Computed values

GGA-PBEsol predicts that K_i migration in diamond cubic Si in Fd-3m, cubic (path: the lowest for long-range travel, charge +1) (remark: the same calculation in r2SCAN missed its lab check) has a pressure derivative of the migration barrier, dE_m/dP of 1.4 Å³, a dE_m/dε for in-plane biaxial strain, (001) plane (ε > 0 in tension) of -10 meV/%, a lowest (signed) strain coefficient of the migration energy among orientations, under uniaxial tension along [110] of -73 meV/% and a largest (most positive) strain coefficient of the migration energy among orientations, under uniaxial tension along [110] of 64 meV/%.